1. α-tin(II) oxide (#129), uniaxial strain ε = -2% along [110]: rVV10 strain-induced change in total energy 3.652 meV/atom, uniaxial stress (tension positive) -3.146 GPa
2. Co2Si (P63/mmc): HSE06 (remark: without LO-TO splitting) top zone-centre optical mode 429 cm-1